| Compound | Space group | Method | Energy of formation [eV per atom] |
|---|---|---|---|
| Hg3(BF4)2ClF3 | R-3 | HSE06+D3 | -2.15 |
| CHfNTi | R3m | PBEsol | -1.43 |
| N2Zr3 | Fddd | r2SCAN | -1.60 |
| Ga3InTe4 | Pm | r²SCAN+rVV10 | -0.41 |
| Cu8NiSn3 | Cmcm | r2SCAN | 0.01 |
| Li2S2Sr | P-3m1 | r²SCAN+rVV10 | -1.88 |
| Cu2BeSiTe4 | I-42m | HSEsol | -0.25 |
| Cu13O7 | P-1 | r²SCAN+U+rVV10 | -0.56 |
| Ag7F32GdO8V8 | P1 | r2SCAN | -2.62 |
| WMoO6 | P21 | r²SCAN+U | -2.05 |
| Mg22SnTe24 | P1 | r²SCAN+rVV10 | -0.95 |
| AsPdSc | F-43m | r2SCAN | -1.14 |
| half-Heusler LiMgSb | - | r²SCAN+rVV10 | -0.69 |
| Bi2Ca3Pd15 | P63/mmc | r2SCAN | -0.41 |
| Mg4ZnO5 | Cmcm | r2SCAN | -2.66 |
| La12O24Sn2SrTc | R-3 | r2SCAN | -3.20 |
| Al3HgLiO12Si3 | P63 | r2SCAN | -2.77 |
| TlBr2Cl | Pnna | r²SCAN+rVV10 | -0.69 |
| Li2CuAlP2 | P-4m2 | HSE06 | -0.65 |
| NaY3C2 | P63/mmc | r2SCAN | -0.34 |
| GaNi2Zn | Fm-3m | r2SCAN | -0.33 |
| As4Fe4LiMg | P4mm | r2SCAN | -0.22 |
| HfSn2O4 | P42/mbc | r2SCAN | -2.37 |
| ThZr2N4 | Cmcm | r2SCAN | -1.85 |
| EuP2Ru2 | I4/mmm | r2SCAN | -1.07 |
| Co3Rh8Ge4 | P4/mmm | r2SCAN | -0.35 |
| Hf2Si4TiZr2 | P41212 | r2SCAN | -0.92 |
| palladium monoselenide (PdSe) | R-3m | r2SCAN | -0.24 |
| AsOSmZn | P4/nmm | r2SCAN | -2.03 |
| MgN2W | P63/mmc | r²SCAN+rVV10 | -1.15 |
| ReAlGe | Cmcm | r2SCAN | -0.22 |
| NdNiAl | Pnma | r2SCAN | -0.51 |